DFT results

Compound	Symmetry	Case	Theory	Remark	Result	experimental value
ordered HfSb₀.₅As₀.₅	P6̄m2, hexagonal	-	r²SCAN	-	modulus of rigidity 58 GPa; Young's modulus 149 GPa	-
K₂CdO₂	P2₁/c, monoclinic	oxygen self-interstitial	r²SCAN	-	binding energy of a single interstitial O atom 1.23 eV; effective volume of one added oxygen atom 7.7 Å^3; change in total magnetic moment of the cell on adding one O atom 0.00 μB	-
BiSbO₃	P2₁/c, monoclinic	-	HSE06	-	calculated bandgap 3.4 eV	-
La₂O₂(SeO₄)	C2/c, monoclinic	(310)-oriented surface, against: GaN	HSE06, as a correction to r2SCAN	-	E_vac − E_VBM (HSE06) 7.55 eV; E_vac − EC (HSE06) 2.08 eV	-
HfAs₂	Pnma, orthorhombic	-	r²SCAN	-	volumetric mass density 9.70 g/cm3; energy relative to the most stable decomposition products -29 meV/atom; cohesive energy of the solid 4.90 eV per atom; N(EF) 0.09 per eV per atom	-
Sr₄CaSi₃	I4/mcm, tetragonal	-	r²SCAN	-	calculated bandgap 0.0 eV	-
(0001) TiTaP₂ surface	R3̄m, rhombohedral	-	r²SCAN	-	surface energy per unit area 0.9 J/m²	-
Li4Fe3CrO8	P-4m2	-	r2SCAN+U	-	largest local moment 3.95 μB; spontaneous magnetization 0.00 T; lowest energy among non-FM spin configurations, referenced to FM -155 meV per magnetic atom	-
Tl2CS3	C2/c	-	r2SCAN+rVV10	-	modulus of rigidity 8 GPa; Young's modulus 22 GPa	-
Sc₈C₃O	P3̄m1, trigonal	no spin	r²SCAN	-	atomic volume 17 Å³/atom	-
La₂CuTe	R3̄m, rhombohedral	-	r²SCAN	-	formation energy -0.9 eV per atom	-
RhPdAl2	Pmma	-	r²SCAN	-	formation energy -1.0 eV per atom	-
Cu3Sn	Cmcm	(130) surface	r²SCAN	-	surface energy per unit area 1.0 J/m²	-
K₃CaY₃Sc₆Ni₆Bi₈Se₃	P3m1, trigonal	-	r2SCAN+rVV10	-	K0 50 GPa	-
double perovskite Sr₂TmSbO₆	-	-	r²SCAN	-	formation energy -3.0 eV per atom	-
UTe15O48	R-3	(11-20) surface	r²SCAN	may be polar	surface energy per unit area 1.4 J/m²	-
Li2SrRuSi	P4/nmm	-	r²SCAN	-	volumetric mass density 3.32 g/cm3; energy relative to the most stable decomposition products 13 meV/atom; cohesive energy of the solid 3.56 eV per atom; N(EF) 0.40 per eV per atom	-
GaAlSe₃	Cmc2₁, orthorhombic	-	QSGW	-	minimum direct band gap (QSGW) 3.53 eV	-
CrSi2-type TaGe₂	-	-	r2SCAN+rVV10	-	volumetric mass density 11.36 g/cm3; energy relative to the most stable decomposition products -2 meV/atom; cohesive energy of the solid 5.73 eV per atom; N(EF) 0.39 per eV per atom	density 11.392 g/cm³ (CrSi2 type, X-ray density)
Al₇Ta₁₆NbO₄₈	Fmmm, orthorhombic	-	r²SCAN	-	volumetric mass density 8.37 g/cm3; cohesive energy of the solid 7.13 eV per atom	-
CsPa₃O₂N₄	P2₁/m, monoclinic	element: N	r2SCAN, with a core hole	-	mean EB(N 1s) with the core hole included 394.46 eV; span of 1s XPS binding energies over all nitrogen sites 0.22 eV	-
Ti3Re2AuHg	I4mm	(001) surface	r²SCAN	-	energy of hydrogen adsorption with the regularized-restored SCAN (r²SCAN) functional 0.03 eV	-
MoSi₂	Fddd, orthorhombic	-	r²SCAN	-	net spin moment 0.0 μ_B/atom	-
CoSc₂HfO₆	Ibca, orthorhombic	neutral vacant oxygen site	r2SCAN+U+rVV10	-	change in total supercell magnetisation on introducing a vacancy 0.00 μB	-